Computed values

Mo(CO)6 adsorbed on α-cristobalite SiO2(101) with 2.4 –OSi(CH3)3 and 2.4 –OH per nm², 0.61 intact molecules per nm² | rev-vdW-DF2//r2SCAN+rVV10 (remark: not checked against measurements; one of several forms of this termination) | E_slab+ads − E_slab − E_ads,free -0.41 eV
trisilylamine adsorbed on bare Si(100), with buckled dimers (p(2×2)), 0.85 intact molecules per nm² | r2SCAN+rVV10 (remark: this method missed its lab check; at best metastable, as a reacted form is lower in r2SCAN+rVV10) | E_slab+ads − E_slab − E_ads,free -1.04 eV
MoF6 on an amorphous HfO2 film surface with [OH] = 6.7 nm⁻², 0.84 intact molecules per nm² | RPA+rSE@PBEsol//r2SCAN+rVV10 (remark: not checked against measurements; partly dissociated, with a bond stretched by over 18%; one small patch, and a learned potential made the glass; a bond of the surface opens) | E_slab+ads − E_slab − E_ads,free -1.78 eV
H2 adsorbed on Mo(110) precovered with 10.7 O per nm², 1.12 nm² cell | optB88-vdW//rev-vdW-DF2 (remark: the same calculation in rev-vdW-DF2 missed its lab check on clean surfaces; the layer has a lower arrangement that the search missed) | chemisorption or physisorption energy (negative if bound) -0.19 eV
SiMeCl3 adsorbed on fluorinated α-Al2O3(0001), with 15.3 bridging F per nm², 0.73 intact molecules per nm² | ωB97M-V//r2SCAN+rVV10 (remark: not checked against measurements) | E_slab+ads − E_slab − E_ads,free -0.36 eV
adsorbed NHNH on N/Ti-terminated TiN(100) | RPBE//rev-vdW-DF2 (remark: the same calculation in rev-vdW-DF2 missed its lab check) | chemisorption or physisorption energy (negative if bound) -1.32 eV | ΔE_form (ref. NH3(g) and H2(g)) 1.94 eV
RuO4 on Ru(10-15) | RPBE//rev-vdW-DF2 (remark: the same calculation in rev-vdW-DF2 missed its lab check) | chemisorption or physisorption energy (negative if bound) -4.66 eV | reaction energy of formation from solid ruthenium, gaseous H2O and gaseous H2 1.32 eV
N2H4 on β-Si3N4(0001) (6.0 F/nm², 6.0 NH/nm²), 0.67 intact molecules per nm² | ωB97M-V//r2SCAN+rVV10 (remark: not checked against measurements) | E_slab+ads − E_slab − E_ads,free -0.52 eV